Calculated properties

When Ru4NiRh3P4 (P-43m, #215) is calculated with DFT-PBEsol, the B_0 is 256 GPa.